First-principles data

RbKCa2Sb2 [P4mm, #99] / rSCAN (remark: doubtful) / harmonic mean of the directional hole effective masses 2.414 m_e
CdAt2 [I-42d, #122] / r2SCAN / harmonic mean of the directional hole effective masses 0.547 m_e / largest normal-mode wavenumber at the simulation cell's Brillouin-zone center 128.6 cm-1